We ran r²SCAN on CoRh₃As₄ (cobalt rhodium arsenide) (space group Pm) and found that its g(EF) is 0.29 per eV per atom.
When C₁₇H₁₁CoN₃O₄ (space group Pc) is calculated with r²SCAN+rVV10, the mean atoms-in-molecules (AIM) charge on Co is 1.39 e, the mean atoms-in-molecules (AIM) charge on C is 0.38 e, the mean atoms-in-molecules (AIM) charge on O is -1.25 e, the mean atoms-in-molecules (AIM) charge on N is -1.33 e and the mean atoms-in-molecules (AIM) charge on H is 0.11 e.
When Y₄Sb₂AsTe (space group P2/m) is calculated with r²SCAN+rVV10, the absorption cross section per unit volume of a small sphere in water from 400 to 700 nm is 11 μm²/μm³ and the absorption cross section per unit volume of a small sphere in water from 700 to 1350 nm is 6.4 μm²/μm³.
When PdTeO₄ (space group P2₁/c) is calculated with r²SCAN, the average Bader volume of Pd is 14.1 Å^3, the average Bader volume of Te is 9.2 Å^3 and the average Bader volume of O is 12.3 Å^3.